Calculated properties

[PBEsol] tetragonal Mg₄K₂Cs₂Sb₃As (I4mm, #107) (remark: doubtful): mean electronic dielectric constant ε_∞ = 7.746, zero-frequency electronic refractive index (directional average) = 2.783
[PBEsol] tetragonal CrBaO₄ (I4₁/amd, #141): mean electronic dielectric constant ε_∞ = 3.340, zero-frequency electronic refractive index (directional average) = 1.827, optical anisotropy Δn (n_e − n_o) = 0.168; vs experimental value: CrBaO4 (hashemite, Pnma): refractive index 1.96 (at 589 nm, orthorhombic)